First-principles data

Crystal; Symmetry; Method; Result
Cu3SbS4; No. 215; hybrid DFT (HSE06); "Voigt–Reuss–Hill shear modulus 30.32 GPa; Young's modulus (Voigt–Reuss–Hill average) 79.58 GPa; c11 95.11 GPa; c12 58.40 GPa; c44 42.45 GPa; ν_VRH 0.312"
Nb2Ti2C3; No. 160; PET-OMAD-S (machine-learned potential); "Voigt–Reuss–Hill shear modulus 85.16 GPa; Young's modulus (Voigt–Reuss–Hill average) 225.6 GPa; c11 377.8 GPa; c12 96.54 GPa; c13 157.4 GPa; c33 354.9 GPa"
Au2CS3; No. 11; rVV10; "Voigt–Reuss–Hill shear modulus 7.68 GPa; Young's modulus (Voigt–Reuss–Hill average) 21.25 GPa; ν_VRH 0.384"
WMo8; No. 139; PET-MAD-S 1.6 (machine-learned potential); "Voigt–Reuss–Hill shear modulus 102.6 GPa; Young's modulus (Voigt–Reuss–Hill average) 259.0 GPa; c11 320.7 GPa; c12 111.9 GPa; c13 111.2 GPa; c33 320.5 GPa"